| Formula | Space group | System | Method | Remark | Result |
|---|---|---|---|---|---|
| diamond-cubic Ge | Fd-3m, cubic | C–vacancy pair (V_{Ge}–C_{Ge}), total magnetic moment 0 μB for q = 0 and 1 μB for q = -1 | DD-r2SCAN | the spin is unsure; may be a broken-symmetry spin state | transition level above valence band (0/-1) 0.16 eV; transition level below conduction band (0/-1) 0.54 eV |
| NH2/NH-terminated β-Si3N4(0001) with 6.0 NH2 nm⁻² and 6.0 NH nm⁻² | - | C atom (in C13H17HfO; bonded to 3 C and Hf; one of 2 alike) of the adsorbed product of the step N-H* + Hf(MeCp)2Me(OMe) → N-Hf(MeCp)2(OMe)* + CH4, surface concentration Γ = 0.67 nm⁻² | PBEsol ΔSCF on r2SCAN+rVV10 geometries | not checked against measurements; the product may have lower forms | core-level C 1s binding-energy shift (relative to C bonded to 3 C and Hf in gaseous Hf(MeCp)2Me(OMe)) -0.94 eV |
| amorphous indium-zinc oxide (2:1 In:Zn) | - | O atom (bonded to 1 In and 3 Zn; 2.92 Å from the defect) at an O vacancy holding one H (charge +1; as H on metal; the missing O was bonded to 2 In and 2 Zn; nearest metals In at 2.1 Å, Zn at 2.2 Å, Zn at 2.6 Å, In at 2.6 Å and Zn at 3.3 Å) | LAK on r2SCAN geometries | such values missed their lab check; a learned potential made the glass | quadrupole coupling C_Q of ¹⁷O -1.61 MHz |
| gas-phase reaction PtCpMe3 → PtCpMe2 + Me | - | - | r2SCAN-D4//PBE0-D3(BJ) | not checked against measurements | bond dissociation enthalpy at 298 K 201.8 kJ/mol |
| the Σ3 (77-5)/(-1 -1 11)[1-10] asymmetric tilt grain boundary in rock-salt TiN | - | - | r2SCAN | not checked against measurements | grain boundary energy 2.471 J/m²; excess volume per area 0.62 Å |
| Cu(111) (clean surface) | - | AlCl3 adsorbed, surface cell area 0.88 nm², p = 10 Pa | transition-state theory on r2SCAN+rVV10 | - | log10 of the equilibrium fractional coverage by the intact molecule, ignoring reactions (250 °C) 0.0 |
| AlN | P63mc | wurtzite structure, in shear on (10-10) along [0001], other stresses relaxed | r2SCAN | - | strain normal to the plane (at 1.4% shear strain) 0.0 %; strain normal to the plane (at 3.5% shear strain) -0.1 %; strain normal to the plane (at 7% shear strain) -0.3 %; strain normal to the plane (at 10.5% shear strain) -0.6 %; strain normal to the plane (at 14% shear strain) -1.1 %; strain normal to the plane (at 17.5% shear strain) -1.7 % |
| InGaZnO4 | P2/m | interstitial F, Ga and Zn ordered in rows, charge +2, spin 3/2, about Cs symmetry, nucleus: Ga with 5 O at 1.89 to 2.10 Å, 1.9 Å from the atom with the most spin | r2SCAN on HSE06 geometries | - | quadrupole coupling eQVzz/h of ⁶⁹Ga 9.00 MHz; net spin on the atom (in its Voronoi cell) -0.011 electrons |
| gaseous ZnCpMe⁺ | - | doublet, rearranged, cation of: (cyclopentadienyl)(methyl)zinc | ωB97X-D3(BJ) | - | zero-point energy 3.215 eV |
| aqueous conversion of [Zr(NO2)(OH)3(H2O)2] (distorted octahedral, singlet, ligand bound by 1 O) to [Zr(NO2)(OH)3(H2O)] (octahedral, singlet, ligand bound by 2 O) | - | balanced by liquid water; ligand, in any protonation state: nitrite | PBE0-D3(BJ)/SMD//B3LYP-D4 with no outer waters | not checked against measurements | standard Gibbs energy change at 25 °C -0.1 kJ/mol |
| SiBr2CH3 on W(110) | - | - | rev-vdW-DF2 | this method missed its lab check; some starts fell apart, so it may be short-lived | formation energy (against CH4(g), SiH4(g), HBr(g) and H2(g)) -3.62 eV |
| IrSi | Pnma | free-standing 0.62 nm diameter [100] nanowire, 12 atoms per repeat, as Ir6Si6, 300 K, current along the wire | PBEsol on rescaled r2SCAN geometries | not checked against measurements; functionals differ widely on its moments | ballistic conductance 3.24 G₀; ballistic conductance per cross-sectional area 0.824 ×10¹⁵ S/m²; ratio to the bulk's ballistic conductance per area 4.12; ratio to the bulk's conductivity (at the same constant relaxation time) 6.16; share of the ballistic conductance in the majority spin channel 49 % |